Relaxed structures from a DFT study of HfS2 (P-3m1); 1T polytype, in shear on (0001) along [2-1-10]

They can include metastable forms, forms that only their symmetry keeps from distorting, and reference structures, such as a clean host or a free molecule. Many lattices were held, and may come from another functional.

The crystal (HfS2), relaxed in r2SCAN+rVV10 with its shear strain held at 1.4% and its other strains free:
{"group": "P-1", "cell": {"a": 3.627, "b": 3.628, "c": 5.875, "alpha": 89.2, "beta": 89.58, "gamma": 60.03}, "sites": [["Hf", "1a", 0, 0, 0], ["S", "2i", 0.3332, 0.3282, 0.2445]]}

The crystal (HfS2), relaxed in r2SCAN+rVV10 with its shear strain held at 3.5% and its other strains free:
{"group": "P-1", "cell": {"a": 3.625, "b": 3.627, "c": 5.892, "alpha": 88.0, "beta": 88.77, "gamma": 60.08}, "sites": [["Hf", "1a", 0, 0, 0], ["S", "2i", 0.3312, 0.3213, 0.244]]}

The crystal (HfS2), relaxed in r2SCAN+rVV10 with its shear strain held at 7% and its other strains free:
{"group": "P-1", "cell": {"a": 3.624, "b": 3.627, "c": 5.94, "alpha": 86.03, "beta": 87.14, "gamma": 60.14}, "sites": [["Hf", "1a", 0, 0, 0], ["S", "2i", 0.3253, 0.311, 0.2425]]}

The crystal (HfS2), relaxed in r2SCAN+rVV10 with its shear strain held at 10.5% and its other strains free:
{"group": "P-1", "cell": {"a": 3.625, "b": 3.626, "c": 6.007, "alpha": 84.11, "beta": 85.23, "gamma": 60.17}, "sites": [["Hf", "1a", 0, 0, 0], ["S", "2i", 0.3166, 0.302, 0.2405]]}

The crystal (HfS2), relaxed in r2SCAN+rVV10 with its shear strain held at 14% and its other strains free:
{"group": "P-1", "cell": {"a": 3.625, "b": 3.626, "c": 6.076, "alpha": 82.22, "beta": 83.06, "gamma": 60.18}, "sites": [["Hf", "1a", 0, 0, 0], ["S", "2i", 0.3051, 0.2942, 0.239]]}

The crystal (HfS2), relaxed in r2SCAN+rVV10 with its shear strain held at 5.25% and its other strains free:
{"group": "P-1", "cell": {"a": 3.625, "b": 3.627, "c": 5.912, "alpha": 87.01, "beta": 88.0, "gamma": 60.11}, "sites": [["Hf", "1a", 0, 0, 0], ["S", "2i", 0.3287, 0.316, 0.2433]]}

The crystal (HfS2), relaxed in r2SCAN+rVV10 with its shear strain held at 6.12% and its other strains free:
{"group": "P-1", "cell": {"a": 3.624, "b": 3.627, "c": 5.925, "alpha": 86.52, "beta": 87.58, "gamma": 60.13}, "sites": [["Hf", "1a", 0, 0, 0], ["S", "2i", 0.3271, 0.3135, 0.2429]]}

The crystal (HfS2), relaxed in r2SCAN+rVV10 with its shear strain held at 9.47% and its other strains free:
{"group": "P-1", "cell": {"a": 3.624, "b": 3.626, "c": 5.985, "alpha": 84.67, "beta": 85.79, "gamma": 60.17}, "sites": [["Hf", "1a", 0, 0, 0], ["S", "2i", 0.3191, 0.3047, 0.2412]]}

The crystal (HfS2), relaxed in r2SCAN+rVV10 with its shear strain held at 8.44% and its other strains free:
{"group": "P-1", "cell": {"a": 3.624, "b": 3.627, "c": 5.968, "alpha": 85.24, "beta": 86.43, "gamma": 60.15}, "sites": [["Hf", "1a", 0, 0, 0], ["S", "2i", 0.3224, 0.307, 0.2416]]}

The crystal (HfS2), relaxed in rev-vdW-DF2 with its shear strain held at 1.4% and its other strains free:
{"group": "P-1", "cell": {"a": 3.618, "b": 3.619, "c": 5.848, "alpha": 89.2, "beta": 89.59, "gamma": 60.03}, "sites": [["Hf", "1a", 0, 0, 0], ["S", "2i", 0.3332, 0.3281, 0.2487]]}

The crystal (HfS2), relaxed in rev-vdW-DF2 with its shear strain held at 3.5% and its other strains free:
{"group": "P-1", "cell": {"a": 3.616, "b": 3.619, "c": 5.865, "alpha": 88.0, "beta": 88.79, "gamma": 60.08}, "sites": [["Hf", "1a", 0, 0, 0], ["S", "2i", 0.3314, 0.3211, 0.2481]]}

The crystal (HfS2), relaxed in rev-vdW-DF2 with its shear strain held at 7% and its other strains free:
{"group": "P-1", "cell": {"a": 3.615, "b": 3.618, "c": 5.913, "alpha": 86.03, "beta": 87.22, "gamma": 60.15}, "sites": [["Hf", "1a", 0, 0, 0], ["S", "2i", 0.3259, 0.3105, 0.2465]]}

The crystal (HfS2), relaxed in rev-vdW-DF2 with its shear strain held at 10.5% and its other strains free:
{"group": "P-1", "cell": {"a": 3.615, "b": 3.618, "c": 5.98, "alpha": 84.11, "beta": 85.32, "gamma": 60.19}, "sites": [["Hf", "1a", 0, 0, 0], ["S", "2i", 0.3171, 0.3013, 0.2445]]}

The crystal (HfS2), relaxed in rev-vdW-DF2 with its shear strain held at 14% and its other strains free:
{"group": "P-1", "cell": {"a": 3.616, "b": 3.618, "c": 6.052, "alpha": 82.23, "beta": 83.17, "gamma": 60.19}, "sites": [["Hf", "1a", 0, 0, 0], ["S", "2i", 0.3057, 0.2933, 0.2428]]}

The crystal (HfS2), relaxed in rev-vdW-DF2 with its shear strain held at 5.25% and its other strains free:
{"group": "P-1", "cell": {"a": 3.616, "b": 3.618, "c": 5.885, "alpha": 87.01, "beta": 88.04, "gamma": 60.12}, "sites": [["Hf", "1a", 0, 0, 0], ["S", "2i", 0.329, 0.3156, 0.2474]]}

The crystal (HfS2), relaxed in rev-vdW-DF2 with its shear strain held at 6.12% and its other strains free:
{"group": "P-1", "cell": {"a": 3.615, "b": 3.618, "c": 5.898, "alpha": 86.52, "beta": 87.64, "gamma": 60.14}, "sites": [["Hf", "1a", 0, 0, 0], ["S", "2i", 0.3275, 0.313, 0.247]]}

The crystal (HfS2), relaxed in rev-vdW-DF2 with its shear strain held at 9.58% and its other strains free:
{"group": "P-1", "cell": {"a": 3.615, "b": 3.617, "c": 5.96, "alpha": 84.61, "beta": 85.82, "gamma": 60.18}, "sites": [["Hf", "1a", 0, 0, 0], ["S", "2i", 0.3195, 0.3037, 0.2451]]}

The crystal (HfS2), relaxed in rev-vdW-DF2 with its shear strain held at 8.66% and its other strains free:
{"group": "P-1", "cell": {"a": 3.615, "b": 3.618, "c": 5.945, "alpha": 85.12, "beta": 86.38, "gamma": 60.17}, "sites": [["Hf", "1a", 0, 0, 0], ["S", "2i", 0.3223, 0.3059, 0.2455]]}

The crystal (HfS2), relaxed in optB88-vdW with its shear strain held at 1.4% and its other strains free:
{"group": "P-1", "cell": {"a": 3.639, "b": 3.641, "c": 5.889, "alpha": 89.2, "beta": 89.59, "gamma": 60.03}, "sites": [["Hf", "1a", 0, 0, 0], ["S", "2i", 0.3332, 0.3281, 0.2465]]}

The crystal (HfS2), relaxed in optB88-vdW with its shear strain held at 3.5% and its other strains free:
{"group": "P-1", "cell": {"a": 3.638, "b": 3.64, "c": 5.906, "alpha": 88.0, "beta": 88.79, "gamma": 60.08}, "sites": [["Hf", "1a", 0, 0, 0], ["S", "2i", 0.3314, 0.3211, 0.2459]]}

The crystal (HfS2), relaxed in optB88-vdW with its shear strain held at 7% and its other strains free:
{"group": "P-1", "cell": {"a": 3.637, "b": 3.639, "c": 5.952, "alpha": 86.03, "beta": 87.19, "gamma": 60.15}, "sites": [["Hf", "1a", 0, 0, 0], ["S", "2i", 0.3257, 0.3107, 0.2444]]}

The crystal (HfS2), relaxed in optB88-vdW with its shear strain held at 10.5% and its other strains free:
{"group": "P-1", "cell": {"a": 3.636, "b": 3.638, "c": 6.014, "alpha": 84.1, "beta": 85.26, "gamma": 60.18}, "sites": [["Hf", "1a", 0, 0, 0], ["S", "2i", 0.3167, 0.3016, 0.2427]]}

The crystal (HfS2), relaxed in optB88-vdW with its shear strain held at 14% and its other strains free:
{"group": "P-1", "cell": {"a": 3.637, "b": 3.638, "c": 6.083, "alpha": 82.21, "beta": 83.09, "gamma": 60.19}, "sites": [["Hf", "1a", 0, 0, 0], ["S", "2i", 0.3052, 0.2938, 0.2411]]}

The crystal (HfS2), relaxed in optB88-vdW with its shear strain held at 5.25% and its other strains free:
{"group": "P-1", "cell": {"a": 3.637, "b": 3.64, "c": 5.925, "alpha": 87.01, "beta": 88.03, "gamma": 60.11}, "sites": [["Hf", "1a", 0, 0, 0], ["S", "2i", 0.329, 0.3157, 0.2453]]}

The crystal (HfS2), relaxed in optB88-vdW with its shear strain held at 6.12% and its other strains free:
{"group": "P-1", "cell": {"a": 3.637, "b": 3.639, "c": 5.937, "alpha": 86.52, "beta": 87.62, "gamma": 60.13}, "sites": [["Hf", "1a", 0, 0, 0], ["S", "2i", 0.3274, 0.3132, 0.2449]]}

The crystal (HfS2), relaxed in optB88-vdW with its shear strain held at 9.58% and its other strains free:
{"group": "P-1", "cell": {"a": 3.636, "b": 3.638, "c": 5.996, "alpha": 84.6, "beta": 85.78, "gamma": 60.18}, "sites": [["Hf", "1a", 0, 0, 0], ["S", "2i", 0.3192, 0.304, 0.2432]]}

The crystal (HfS2), relaxed in optB88-vdW with its shear strain held at 8.66% and its other strains free:
{"group": "P-1", "cell": {"a": 3.636, "b": 3.639, "c": 5.981, "alpha": 85.11, "beta": 86.34, "gamma": 60.17}, "sites": [["Hf", "1a", 0, 0, 0], ["S", "2i", 0.322, 0.3061, 0.2435]]}
